compound & symmetry & case & theory & remark & result \\
\hline
ordered NiS0.5Se0.5 & P4mm & two-dimensional crystal, 5L & rev-vdW-DF2 & doubtful & E_vac − EF 4.76 eV \\
Te & P3121 & P substituting for Te, 1 in 27 & GGA-PBE & - & computed highest occupied to lowest unoccupied eigenvalue gap 0.000 eV \\
intermetallic NiTi & - & (010) slab, approx. thickness 10 Å, Pd instead of the outermost Ni & GGA-PBEsol & - & D(E) averaged from about 0.2 eV below to about 0.2 eV above EF 1.293 states/eV per atom \\
InAlSe3 & R32 & - & GGA-PBE & - & computed Eg 0.00 eV \\
Ti2PtNiSi2 & P21/m & (010) surface, 3.7 Å film & GGA-PBEsol & - & average nearest-neighbour interatomic distance 2.390 Å; slab thickness between the outermost nuclei 2.426 Å; minimum distance between any two atoms 2.272 Å \\
ordered Hf0.5Ti0.5SSe & P2/m & - & PBE+D3(BJ) & doubtful & D(E) averaged from about 0.2 eV below to about 0.2 eV above EF 0.131 states/eV per atom \\
ordered Mg0.5Hg0.25Zn0.25O & Amm2 & - & revPBE+D3(BJ) & doubtful: it includes the strain energy of another functional's geometry & ΔEf -1.54 eV atom⁻¹ \\
HfSnO4 & Cmmm & (100) surface, 6.7 Å film & GGA-PBE & - & computed Eg (direct) 1.895 eV \\
Ni6MnO8 (nickel manganese oxide) & R-3m & - & PBEsol+U & - & highest spin magnetic moment among all atomic sites 3.052 μ_B \\
ordered InTe0.25Se0.25S0.5 & P3m1 & As dopant on a Se site, biaxially strained by -1.5% in the ordered crystal's own (0001) plane, 1 out of 4 & PBE+D3(BJ) & doubtful: the moment doesn't fit the electron count, so bands are partly filled on this k-mesh & total spin moment per cell 0.756 μ_B; highest spin magnetic moment among all atomic sites 0.057 μ_B \\
InGa5As6 (indium gallium arsenide) & P31m & neutral In on the Ga site (site 2 of 2), periodic cell with 36 atoms & PW91 & - & computed maximum bandgap in the neighbourhood of the Fermi energy 0.287 eV; computed highest occupied to lowest unoccupied eigenvalue gap 0.287 eV \\
ordered Hf0.2Ti0.8N & R-3m & - & r²SCAN & - & unit-cell parameter a 3.046 Å; c-axis length 37.08 Å \\
RhIrO4 (rhodium iridium oxide) & Cmmm & (100) surface plane, film thickness 12.8 Å & GGA-PBE & - & surface energy per unit area 1.52 J m⁻² \\
Ga2AlAs3 & P3m1 & neutral As vacancy (next to 4 Ga), 24-atom cell & PBE0 & doubtful & total spin moment per cell 0.500 μ_B; highest spin magnetic moment among all atomic sites 0.054 μ_B \\
ordered Ga0.5Al0.5N & P3m1 & (11-20) surface plane, film thickness 6.3 Å & PBE0@PBE & - & valence band maximum below the vacuum level 7.11 eV \\
Mg2ZnO3 (magnesium zinc oxide) & C2/m & (100) surface plane, film thickness 6.4 Å & rigid-ion Morse (force field) & - & surface energy per unit area 1.06 J m⁻² \\
ordered Mo0.75W0.25S2 & - & two-dimensional crystal & GGA-PBE & doubtful: it includes the strain energy of another functional's geometry & E_mix (reference: MoS2 and WS2 sheets of the same type) -1.731 meV/atom \\
ordered In0.2Al0.2Ga0.6N & P2/m & - & GGA-PBEsol & - & calculated density 7.123 g/cc; average nearest-neighbour interatomic distance 2.115 Å; unit-cell parameter a 5.236 Å; cell parameter along the b axis 3.022 Å; c-axis length 12.53 Å; lattice angle β of the conventional cell 98.02 deg \\
Li3Au & Fm-3m & (110) surface, 8.8 Å film & GGA-PBE & - & D(E) averaged from about 0.2 eV below to about 0.2 eV above EF 0.390 states/eV per atom \\
intermetallic AgAl3 & R-3m & (010) surface plane, film thickness 5.8 Å & vdW-DF-C09 & - & E_vac − EF 4.03 eV \\
B1 lithium chloride & - & (110) surface plane, film thickness 9.0 Å & r²SCAN & - & surface energy per unit area 0.41 J m⁻² \\
PbSi5C6 & P31m & (10-10) surface plane, film thickness 9.6 Å & HSE06@PBE & - & computed Eg 2.35 eV \\
wolframite indium tantalate & P2/c & (010) surface plane, film thickness 11.6 Å & r²SCAN & - & valence band maximum below the vacuum level 7.29 eV \\
In2GaAs3 (indium gallium arsenide) & I-4m2 & (100) surface plane, film thickness 8.4 Å & PET-MAD-S 1.6 (machine-learned potential) & - & surface energy per unit area 0.57 J m⁻² \\
ordered AlAs0.75P0.25 & P-43m & - & GGA-PBEsol & - & directionally averaged hole effective mass (harmonic mean) 0.257 m_0; modulus of rigidity (Hill average) 40.97 GPa; E_VRH 104.2 GPa; highest Gamma-point phonon wavenumber of the calculated cell 394.9 1/cm; ΔH_mix relative to AlP (F-43m) and AlAs (F-43m) 5.049 meV/atom; Poisson's ratio (Hill) 0.271 \\
platinum digermanide & Pnnm & (100) surface plane, film thickness 8.6 Å & PET-OMAD-S (machine-learned potential) & - & surface energy per unit area 1.60 J m⁻² \\
CsCl-type RuAl & - & Sc dopant on an Al site, 12.5% Sc substitution & GGA-PBEsol & doubtful & D(E) averaged from about 0.4 eV below to about 0.4 eV above EF 0.755 states/eV per atom \\
monoclinic KO3Cl & - & (010) surface plane, film thickness 14.0 Å & r²SCAN & - & surface energy per unit area 0.24 J m⁻² \\
K2PdH4 (potassium palladium hydride) & I4/mmm & - & GGA-PBEsol & - & direction-averaged optical dielectric constant 2.952; n_avg (long-wavelength limit, mean over directions) 1.718; birefringence Δn (ne − no) -0.064 \\
TiWC (titanium tungsten carbide) & P3m1 & (11-20) surface plane, film thickness 6.0 Å & GGA-PBE & - & E_vac − EF 3.67 eV \\
alpha-CTa2 & - & neutral C-site vacancy, 27-atom supercell, C-rich conditions & r²SCAN & doubtful: it includes the strain energy of another functional's geometry & energy of formation 3.50 eV \\
monoclinic AlGaO3 & C2/m & (001) surface plane, film thickness 22.2 Å & HSE06@PBE & - & electron affinity (EA) 4.26 eV \\